formula & symmetry & theory & maximum on-site magnetic moment [Bohr magnetons] & magnetization [T] & magnitude of the spin polarization at the Fermi level [%] & energy of the lowest non-ferromagnetic order relative to the ferromagnetic state [meV per magnetic atom] \\
\hline
Pb2FeReO6 & Imma & r²SCAN+U & 3.91 & 0.00 & 0.0 & -9 \\